{"compound": "wurtzite AlAs", "space_group": "P63mc", "system": "-1.5% biaxial strain in the (0001) plane", "method": "MACE-MPA-0+D3(BJ) (machine-learned potential)", "strain energy per atom [meV/atom]": 5.404, "mean in-plane normal stress in the tension-positive convention [GPa]": -2.543}
{"compound": "WMo3O12", "space_group": "Pm", "method": "rVV10", "hole eff. mass (directional harmonic avg.) [m0]": 1.795, "Hill shear modulus [GPa]": 45.96, "Hill Young's modulus E_H [GPa]": 110.1}
{"compound": "VOCl3", "space_group": "P42/mnm, #136", "system": "at a pressure of 1.5 GPa", "method": "rev-vdW-DF2", "calculated bandgap [eV]": 1.07}
{"compound": "PbHgSSe", "space_group": "R3m, #160", "method": "rev-vdW-DF2", "density [g/cm^3]": 6.692, "average nearest-neighbor distance [Å]": 2.703, "cell length a [Å]": 4.265, "unit cell dimension c [Å]": 24.52, "mean bond length between the Hg site and its 4 nearest neighbours [Å]": 2.623}
{"compound": "AgCu2Ga", "space_group": "F-43m", "method": "DFT (PBE)", "DOS near E_F (about ±0.2 eV) [states/eV per atom]": 0.278, "average electron speed at the Fermi level [10⁵ m/s]": 11.82}
{"compound": "cubic strontium titanate", "space_group": "Pm-3m, #221", "system": "at a pressure of 8 GPa", "method": "DFT (PBE)", "cell length a [Å]": 3.885, "density [g/cm^3]": 5.196, "average nearest-neighbor distance [Å]": 2.103, "minimum first-shell distance around O [Å]": 1.943, "distance from O to its farthest first-shell neighbor [Å]": 1.943, "change in cell volume [%]": -4.209, "experiment": "SrTiO3 (Pm-3m) at ambient pressure: density = 5.13 g/cm³ (synthetic); SrTiO3 (perovskite, Pm-3m) at ambient pressure: a = 3.905 Å (298 K, cubic or pseudocubic cell)"}
{"compound": "VW3Ge2Si6", "space_group": "Cm, #8", "system": "+2% (100) biaxial strain, out-of-plane dimension fixed", "method": "DFT (PBEsol)", "calculated bandgap [eV]": 0.00}
{"compound": "Pb3C2Ge", "space_group": "I-4m2, #119", "method": "DFT (LDA)", "heat of formation [eV/atom]": 1.16}
{"compound": "YSc2GaN4", "space_group": "P4/mmm, #123", "method": "DFT (LDA)", "remark": "doubtful: the gap is so narrow that the bands may be crossed or inverted", "calculated direct band gap [eV]": 0.062}
{"compound": "Th2CeO6", "space_group": "Immm, #71", "system": "+1.6% [001] uniaxial strain, lateral dimensions fixed", "method": "r2SCANh", "calculated bandgap [eV]": 2.95}
{"compound": "lithium disilicate", "space_group": "Ccc2, #37", "system": "+1% (001) biaxial strain", "method": "PET-MAD-S 1.6 (machine-learned potential)", "strain energy per atom [meV/atom]": 1.252, "mean in-plane normal stress in the tension-positive convention [GPa]": 1.795}
{"compound": "AgCuAl2", "space_group": "P-3m1, #164", "method": "DFT (PBE)", "V/N [Å3/atom]": 17.4}
{"compound": "MgZnGe2O6", "space_group": "R3, #146", "method": "DFT (LDA)", "hole eff. mass (directional harmonic avg.) [m0]": 2.148}
{"compound": "CsOs2O6", "space_group": "Fd-3m, #227", "system": "+1.5% (001) biaxial strain", "method": "PET-OMAD-S (machine-learned potential)", "strain energy per atom [meV/atom]": 5.063, "mean in-plane normal stress in the tension-positive convention [GPa]": 3.659}
{"compound": "Ga8P3As5", "space_group": "P2, #3", "system": "-1.5% uniaxial strain parallel to [100]", "method": "GFN1-xTB (tight binding)", "V/N [Å3/atom]": 23.2}
{"compound": "MgZn3S2Te2", "space_group": "P3m1, #156", "method": "PBE+D3(BJ)", "remark": "without LO-TO splitting", "highest phonon wavenumber at q = 0 (without LO–TO splitting) [cm⁻¹]": 354}